DFT results

According to r2SCAN+rVV10, a B1 CdTe(311) slab (remark: perhaps lowered by a distortion) has a surface formation energy of 0.40 J/m2. At the r²SCAN level, a MnCr2VTe4(101) slab (P-1, no. 2) shows a surface formation energy of 0.37 J/m2.